{"formula": "Hf4C3N", "sg": "Pm-3m", "xc": "DFT (LDA)", "E_form [eV atom⁻¹]": -1.4}
{"formula": "MnFePdNi", "sg": "P4mm", "case": "(110) surface, 5.7 Å film", "xc": "optB88-vdW", "remark": "doubtful: it includes the strain energy of another functional's geometry", "surface formation energy [J m-2]": 2.0}
{"formula": "L12 FePd3", "sg": "Pm-3m", "xc": "DFT (r2SCAN)", "net magnetic moment μ [Bohr magnetons per atom]": 1.1, "measured": "saturation moment per atom = 1 μB (Cu3Au type, approximate value)"}
{"formula": "θ-Al2Cu", "sg": "I4/mcm", "case": "(101) surface, 9.4 Å film", "xc": "DFT (r2SCAN)", "mean nearest-neighbour (NN) spacing [Å]": 2.484, "z_max − z_min of the slab's atomic positions [Å]": 8.111, "separation of the closest pair of atoms [Å]": 2.421}
{"formula": "BaSrTi2O6", "sg": "P4mm", "case": "N substituting for O (site 4 of 4), 16.7% N", "xc": "hybrid DFT (HSE06)", "computed largest gap near E_F [eV]": 1.020, "computed energy separation between the highest filled and lowest empty states [eV]": 0.000, "net magnetic moment of the simulation cell (spin only) [Bohr magnetons]": 1, "maximum site-projected spin moment [Bohr magnetons]": 0.663, "measured": "Ba0.5Sr0.5TiO3 (alloy, Pm-3m): optical gap = 3.2 eV (film, spin-coated at 8000 rpm on Si(100), annealed 850 C, reflectance Tauc plot)"}
{"formula": "Ag2BiO3", "sg": "Pc", "case": "Hg atom occupying an Ag lattice site (site 1 of 4), sublattice concentration 1/8", "xc": "MACE-MPA-0 (machine-learned potential)", "energy of substitution [eV]": -0.4}
{"formula": "P", "case": "substitutional Sb dopant in a sheet, sublattice concentration 1/32", "xc": "DFT (LDA)", "remark": "doubtful", "ionization energy [eV]": 6.3}
{"formula": "MgZnBr4", "sg": "P2/m", "xc": "PBE+D3", "remark": "doubtful: it includes the strain energy of another functional's geometry", "E_form [eV atom⁻¹]": -1.3}
{"formula": "TaW2Ge2Si4", "sg": "Cm", "xc": "MACE-MPA-0 (machine-learned potential)", "G_H [GPa]": 155.9, "isotropic Young's modulus in the Voigt–Reuss–Hill (VRH) scheme [GPa]": 380.6, "Poisson's ratio (Hill)": 0.221, "longitudinal wave velocity of the polycrystalline aggregate [km s⁻¹]": 6.472, "isotropic aggregate V_S [km s⁻¹]": 3.874, "elastic-constant Debye temperature T_D [K]": 525.5}
{"formula": "(100) ZrGeO4 surface", "sg": "I-4m2", "case": "5.7 Å thick film", "xc": "DFT-PBEsol", "surface formation energy [J m-2]": 0.8}
{"formula": "BiSb3S3Te3", "sg": "Cm", "case": "two-dimensional crystal, 1 monolayer", "xc": "PET-OMat-S+D3(BJ) (machine-learned potential)", "cleavage energy [J m-2]": 0.4}
{"formula": "TaWC", "sg": "P3m1", "xc": "PET-MAD-S 1.6 (machine-learned potential)", "volume per atom [A^3/atom]": 13}